Calculated properties

formula  method  W_sep [J m-2]  shortest interatomic distance across the interface [Å]  Φ(In) − Φ(HoMg) [eV]
In(110)/HoMg(100) junction  r2SCAN+rVV10  2.35  3.04  1.05